KAgF3 [Pnma], (100) surface, 12.3 Å film
functional: DFT-r2SCAN
average nearest-neighbor distance ⟨dNN⟩: 2.191 Å
geometric slab thickness excluding atomic radii: 11.24 Å
shortest nearest-neighbor distance: 2.020 Å

Ga2TeS [P63mc]
functional: PET-OMat-S+D3(BJ) (machine-learned potential)
remark: without LO-TO splitting
ω_max(Γ): 304 cm⁻¹